DFT results

Ag8SbP2 (space group C2/m) / r2SCAN / density 8.356 g/cm³ / mean distance to the nearest neighbour 2.583 Å / lattice constant a 7.922 Å / lattice constant b 11.33 Å / lattice constant c 4.672 Å / β of the conventional cell 97.38 °
Co4Pd4Pt5 (space group I4/m) / PBEsol / density 15.33 g/cm³ / mean distance to the nearest neighbour 2.587 Å / lattice constant a 9.677 Å / lattice constant c 3.788 Å / mean distance from the Co site to its 12 nearest neighbours 2.661 Å
RhNi6Ag (space group P4/mmm) / PBEsol / density 10.06 g/cm³ / mean distance to the nearest neighbour 2.514 Å / lattice constant a 3.593 Å / lattice constant c 7.200 Å / mean distance from the Ag site to its 12 nearest neighbours 2.568 Å
Pd2Al3 (space group P6_3/mmc) / PBEsol / density 5.807 g/cm³ / mean distance to the nearest neighbour 2.506 Å / lattice constant a 3.870 Å / lattice constant c 12.95 Å / mean distance from the Al site to its first shell of neighbours 2.616 Å [measured: Pd2Al3 (P-3m1): density = 6.132 g/cm³ (X-ray)]